Computed values

crystal & symmetry & case & theory & remark & result \\
\hline
loss of one Cl atom from adsorbed SiBr$_{3}$Cl to the surface, forming SiBr$_{3}$* and Cl*, on Si-terminated NbSi$_{2}$(10$\bar{1}$2) & - & - & harmonic transition-state theory on r2SCAN+rVV10//rev-vdW-DF2 & the same calculation in rev-vdW-DF2 missed its lab check on barriers; the path may rise further; only an estimate, as no saddle converged & log10 of the forward rate constant in s⁻¹ (200 °C) 7.9; log10 of the forward rate constant in s⁻¹ (300 °C) 8.7; log10 of the forward rate constant in s⁻¹ (400 °C) 9.2; log10 of the backward rate constant in s⁻¹ (300 °C, per site at unit coverages) -3.0; log10 of the reaction probability per collision from the gas (300 °C) -4.3 \\
titanium monosilicide & Pnma & C bound to the Ti vacancy, C coordination: 2 Si + 3 Ti & RPBE on rescaled r2SCAN geometries & not checked against measurements & binding energy of interstitial C to the vacancy (positive if they attract, without zero-point energy) 0.43 eV; binding energy of interstitial C to the vacancy (positive if they attract, with zero-point energy from r2SCAN) 0.43 eV \\
hydroxylated hexagonal La$_{2}$O$_{3}$(0001) with a surface OH concentration of 10.0 × 10¹⁴ cm⁻² & - & surface O atom (bonded to H and 2 La, and to Hf of the adsorbate; donating an H bond to O; 0.1 Å above the adsorbate-free surface's top heavy atom; one of 2 alike) beside the adsorbed product of the step O-H* + HfCl4 → O-HfCl3* + HCl, adsorbate coverage of 0.83 per nm² & HSE06 ΔSCF on r2SCAN+rVV10 geometries & its lab check passed, but had no case like this; one of several forms of this termination; the surface is metastable, as it has a lower form; the product may have lower forms; a little less sure, as it converged slowly & core-level O 1s binding energy (from the vacuum level of the adsorbate-free surface, calibrated to one measured line) 534.73 eV \\
amorphous InGaZnO_x (In/Ga/Zn molar ratio 5/1/3) & - & O atom (bonded to 3 In and 1 Zn; 3.21 Å from the defect) at an O vacancy holding two H (charge 0; as two H on metals; the missing O was bonded to 2 In and 1 Zn; nearest metals In at 2.1 Å, In at 2.1 Å, Zn at 2.2 Å, In at 3.2 Å and Zn at 3.2 Å) & LAK on r2SCAN geometries & such values missed their lab check; a learned potential made the glass & quadrupole coupling C_Q of ¹⁷O 3.07 MHz \\
cleavage of the Nb–O bond by aqueous HF₂⁻ in the NbO(OH)₂-ONbO(OH)₂ cluster model of Nb₂O₅ & - & 3 further explicit waters, etchant at 1 mol/L, a path on which the metal first binds the new group & ωB97M-V/SMD//B3LYP-D4 & this method missed its lab check; in ωB97M-V/SMD it lies below a neighboring minimum, so is no barrier from that side; includes the metal's uptake of water; the metal may hold too few waters; forms with a further bridge, which can be much lower, were left out & Gibbs energy of the first transition state relative to the separated reactants (Nb-F forms and H transfer, 25 °C) -12.8 kJ/mol \\
zinc-blende InAs & F-43m & Re on In's site & r2SCAN+rVV10 with HSE06 band edges & this method missed its lab check & lowest stable charge 0.00 e \\
O-site N dopant in amorphous InGaZnO (In/Ga/Zn = 1/2/1) & - & on the O site with neighbors Ga (1.84 Å), Ga (1.93 Å), In (2.10 Å) and Zn (2.30 Å) in the pristine host & r2SCAN & a learned potential made the glass; not checked against measurements, and a related check on crystals missed; one site in one model & transition level above valence band (+1/-1) 0.61 eV \\
Al_i in amorphous Na$_{2}$Si$_{2}$O$_{5}$ & - & net charge +1, mean of per-cell minimum-energy sites & r2SCAN & this method missed its lab check; a learned potential made the glass; charge or spin leaves the guest in some cells & distance from Al to its nearest atom 1.79 Å \\
amorphous In-Ga oxide (In:Ga = 1:1) & - & O atom (bonded to 2 In and 1 Ga at 1.83 to 2.12 Å), defect-free, quenched sample 1 & r2SCAN & such values missed their lab check; a learned potential made the glass & quadrupole coupling C_Q of ¹⁷O 6.08 MHz; field-gradient asymmetry η 0.36 \\
am-Ga$_{2}$O$_{3}$ & - & O atom (bonded to 3 Ga at 1.82 to 1.92 Å) (the higher in coupling of 2 such), defect-free quenched configuration #2 & HSE06 on r2SCAN geometries & such values missed their lab check; a learned potential made the glass & quadrupole coupling C_Q of ¹⁷O 5.40 MHz \\
clean W(110) & - & Cl atom (in BCl; bonded to B) of reacted BCl3 (split into BCl (on W) and 2 × Cl (on W)), adsorbate coverage of 0.88 per nm² & RPBE ΔSCF on r2SCAN+rVV10 geometries & not checked against measurements; other products may be lower & core-level Cl 2p3/2 binding-energy shift (relative to Cl bonded to B in gaseous BCl3, after adding the adsorbate-free surface's work function) -3.59 eV \\
gas-phase reaction RhH(PF3)4 → Rh(PF3)4 + H & - & - & optB88-vdW//PBE0-D3(BJ) & not checked against measurements & reaction enthalpy at 298 K 305.0 kJ/mol \\
gas-phase reaction AsMe2Et → AsMe2 + Et & - & - & a collision-limit estimate on ωB97M(2)//PBE0-D3(BJ) & not checked against measurements & log10 of an upper bound on the high-pressure rate constant in s⁻¹ (200 °C) -10.1; log10 of an upper bound on the high-pressure rate constant in s⁻¹ (300 °C) -4.9; log10 of an upper bound on the high-pressure rate constant in s⁻¹ (400 °C) -1.3 \\
In-Zn-O in the amorphous phase (In:Zn at. ratio 2:1) & - & O atom (bonded to 2 In and 1 Zn; 3.02 Å from the defect) at an O vacancy holding two H (charge 0; as two H on metals; the missing O was bonded to 4 In; nearest metals In at 2.1 Å, In at 2.2 Å, In at 2.7 Å, In at 3.0 Å and In at 3.5 Å) & r2SCAN & such values missed their lab check; a learned potential made the glass; the structure isn't a minimum in HSE06 & quadrupole coupling C_Q of ¹⁷O 5.01 MHz; field-gradient asymmetry η 0.78 \\
ditantalum silicide & I4/mcm & ideal stoichiometry & r2SCAN + transition-state theory with r2SCAN vibrations & this method missed its lab check on diffusion in compounds; a lower path may exist & Arrhenius activation energy at 300 °C of the net-transport (not tracer) diffusivity of whole formula units (in the basal plane) 6.79 eV; log10 of the net-transport (not tracer) diffusivity of whole formula units in cm²/s at 100 °C (in the basal plane) -90.0; log10 of the net-transport (not tracer) diffusivity of whole formula units in cm²/s at 300 °C (in the basal plane) -58.0; log10 of the net-transport (not tracer) diffusivity of whole formula units in cm²/s at 400 °C (in the basal plane) -49.1; prefactor of the net-transport (not tracer) diffusivity of whole formula units (in the basal plane) 50 cm²/s; activation volume of the net-transport (not tracer) diffusivity of whole formula units (in the basal plane) 1.16 atomic volumes \\
Si adatom on Ni/Si-terminated fluorite NiSi2(331) & - & ideal bulk truncation, energetically most favorable termination & PBEsol + transition-state theory with r2SCAN vibrations & the same calculation in r2SCAN missed its lab check on pure metals' adatoms; this ideal face wouldn't be stable in equilibrium & log10 of the defect's own diffusion coefficient in cm²/s at 300 °C (across [-110]) -7.7 \\
S substituting for Al at the coincidence interface of Al-terminated θ-CuAl2(001) with TiN(001) & - & one solute atom per 0.72 nm², with TiN strained 0.3% and 0.3% to fit a 1:4 surface-cell match at 0° rotation & r2SCAN & not checked against measurements; an idealized interface, with no sites tried inside the TiN; the solute relaxes over 1 Å off that site & segregation energy from a substitutional site in bulk CuAl2 (negative if bound) (most stable site) -0.38 eV \\
cubic indium(III) oxide & - & complex of a C-on-O substitution and a C-on-O substitution, charge +2, C2 symmetry, local vibrational mode: the only one, mainly a stretch of C-C & HSE06 at r2SCAN's lattice & its lab check passed, but had no case like this & harmonic wavenumber 1939 cm-1 \\
AlN(10-10), with one OH on each top Al and one H on each top N, after replacing 6.5 OH per nm² by Cl & - & cell area 0.93 nm² & HSE06//r2SCAN+rVV10 & the starting surface has a lower form & shift of the vacuum level from the unmodified surface (against the potential deep in the slab) 1.59 eV \\
one Bi atom on free-standing monolayer 1H-MoSe2 with one Mo vacancy & - & at its deepest site & r2SCAN+rVV10 & - & distance from the sheet's mid-plane 0.00 Å; Bader charge of Bi 1.10 e; Hirshfeld moment of Bi 0.01 μB; net spin moment 1 μB; shortest Bi-Se distance 2.75 Å \\
amorphous InGaZnO_x (In/Ga/Zn molar ratio 2/2/1) & - & In atom (with a share of the trapped electrons; neighbours O at 2.14, 2.17 and 2.20 Å; nearest metal Ga at 2.71 Å; 5.78 Å from the defect) at interstitial H (charge -1; as a hydroxyl; nearest metals Zn at 2.5 Å, In at 2.7 Å, Zn at 2.7 Å, In at 3.0 Å and Ga at 3.1 Å) & LAK on r2SCAN geometries & such values missed their lab check, which had only other elements; a learned potential made the glass; metals trap two of the electrons, and in HSE06 such forms are almost never as stable as charge +1 & quadrupole coupling C_Q of ¹¹⁵In -342 MHz; field-gradient asymmetry η 0.28 \\
gaseous TaPhF4 & - & name: tetrafluoro(phenyl)tantalum & ωB97M-V//ωB97X-D3(BJ) & - & Ta 5d share of the extra electron's orbital in the relaxed anion 52 %; C 2p share of the extra electron's orbital in the relaxed anion 31 %; F 2p share of the extra electron's orbital in the relaxed anion 10 %; share of the extra electron's orbital in the relaxed anion that lies outside the free atoms' occupied shells 7 %; root-mean-square radius of the extra electron's orbital in the relaxed anion 2.2 Å \\
metathesis reaction VOCl$_{3}$ + AlH$_{3}$ → VH(O)Cl$_{2}$ + AlH$_{2}$Cl in the gas phase & - & - & ωB97M-V//ωB97X-D3(BJ) & not checked against measurements & reaction enthalpy at 298 K -43.9 kJ/mol; Gibbs energy of reaction at 100 °C and 1 bar -54.7 kJ/mol; Gibbs energy of reaction at 200 °C and 1 bar -57.6 kJ/mol; Gibbs energy of reaction at 300 °C and 1 bar -60.4 kJ/mol; Gibbs energy of reaction at 400 °C and 1 bar -63.3 kJ/mol \\
monoclinic zirconium dioxide & P2$_{1}$/c & Zr self-interstitial, charge -1, spin 1/2, about C1 symmetry, nucleus: Zr with 7 O at 2.04 to 2.34 Å, 4.19 Å from the atom with the most spin & DD-PBE0 on HSE06 geometries & not checked against measurements & quadrupole coupling eQVzz/h of ⁹¹Zr -22.0 MHz \\
(101) face of alpha-cristobalite SiO$_{2}$ carrying 4.9 hydroxyls per square nanometre as single silanols & - & Si atom (in SiH2; bonded to 2 H, and to O and Si of the surface) of reacted SiH2 (turned into H3OSi (with OH from the slab, on Si)), adsorbate coverage of 0.61 per nm² & r2SCAN ΔSCF on r2SCAN+rVV10 geometries & not checked against measurements; other products may be lower & core-level Si 2p3/2 binding-energy shift (relative to Si bonded to 2 H in gaseous SiH2) -1.50 eV; initial-state part of the Si 2p3/2 shift (relative to Si bonded to 2 H in gaseous SiH2) 0.08 eV; final-state (screening) part of the Si 2p3/2 shift (relative to Si bonded to 2 H in gaseous SiH2) -1.58 eV \\
tetragonal BTO & P4mm & Ru interstitial, atoms exchanged with reservoirs of the pure elements & HSE06 & the perfect host is probably unstable at 0 K; a lower state may be missing; a hybrid suits this metal reservoir poorly; not checked against measurements & formation energy with Fermi level in mid gap 3.26 eV; most stable charge with Fermi level in mid gap 3 e; formation energy with Fermi level at valence band top (charge +4) -2.58 eV; formation energy with Fermi level at valence band top (charge +3) -1.79 eV; formation energy with Fermi level at valence band top (charge +2) 0.03 eV; formation energy with Fermi level at valence band top (charge +1) 2.13 eV \\
Ca-Au-Cd compound CaAuCd & Pnma & r2SCAN-optimized geometry with lattice parameters b < a < c & LAK + Boltzmann transport with a constant relaxation time & the same calculation in r2SCAN missed its lab check on Hall coefficients for a constant mean free path; a component's sign depends on the scattering that is assumed & ordinary weak-field Hall coefficient at 295 K (negative if electron-like) (field along a) 3.73 ×10⁻¹⁰ m³/C; ordinary weak-field Hall coefficient at 295 K (negative if electron-like) (field along b) -2.33 ×10⁻¹⁰ m³/C; ordinary weak-field Hall coefficient at 295 K (negative if electron-like) (field along c) -0.046 ×10⁻¹⁰ m³/C; ordinary weak-field Hall coefficient at 295 K (negative if electron-like) (averaged over directions) 0.450 ×10⁻¹⁰ m³/C \\
NH$_{2}$/NH-terminated β-Si$_{3}$N$_{4}$(0001) (6.0 NH$_{2}$ nm⁻², 6.0 NH nm⁻²) & - & band of the Si-N stretch of NH2 bonded to Hf and Si (mixed with the motion of the slab's own bonds; one mode per cell) at the reacting site after the step N-H* + Hf(NEtMe)4 → N-Hf(NEtMe)3* + HNEtMe, simulation cell of 1.5 nm² & PBEsol & not checked against measurements; the product may have lower forms; rough, from few k-points & infrared intensity (per cell, summed over both in-plane directions) 39 km/mol \\
BH$_{2}$Cl on Ir(111) & - & - & rev-vdW-DF2 & - & shortest bond from adsorbate B to surface Ir 2.15 Å; shortest bond from adsorbate H to surface Ir 1.66 Å; shortest bond from adsorbate Cl to surface Ir 2.44 Å; longest B-H bond length within the adsorbate 1.52 Å; B-Cl bond length within the adsorbate 1.94 Å \\
the aqueous oxidation of the Ge-Sn bond of GeF3-SnH3 (a cluster model of GeSn) by H2O2 & - & 3 further explicit waters, etchant at 1 mol/L, multistep oxidation & ωB97M-V/SMD//B3LYP-D4 & this method missed its lab check & Gibbs energy of the fourth transition state relative to the separated reactants (Sn-O forms and Sn-O breaks, 25 °C) 54.0 kJ/mol; Gibbs energy of the fourth intermediate relative to the separated reactants (with the bond broken and nothing in its place, 25 °C) 33.5 kJ/mol; Gibbs energy of the fifth transition state relative to the separated reactants (Ge-O forms and O-O breaks, 25 °C) 95.6 kJ/mol; Gibbs energy of the product complex relative to the separated reactants (25 °C) -360.2 kJ/mol \\
Rh-Pb compound RhPb$_{2}$ & I4/mcm & r2SCAN lattice parameters and atomic positions & PBEsol + Boltzmann transport with a constant relaxation time & the same calculation in r2SCAN missed its lab check on Hall coefficients for a constant mean free path; the mean Hall coefficient's sign depends on the scattering that is assumed & ordinary weak-field Hall coefficient at 295 K (negative if electron-like) (field along a) 3.10 ×10⁻¹⁰ m³/C; ordinary weak-field Hall coefficient at 295 K (negative if electron-like) (field along c) -1.76 ×10⁻¹⁰ m³/C; ordinary weak-field Hall coefficient at 295 K (negative if electron-like) (averaged over directions) 1.48 ×10⁻¹⁰ m³/C \\
gaseous InMe2(OAc) & - & name: (acetato)dimethylindium & ωB97X-D3(BJ) & - & In-C distance (center to ligand) 2.124 Å; In-O distance (center to ligand) 2.239 Å; C-In-C angle 141 degrees; C-In-O angle 107 degrees; O-In-O angle 59 degrees \\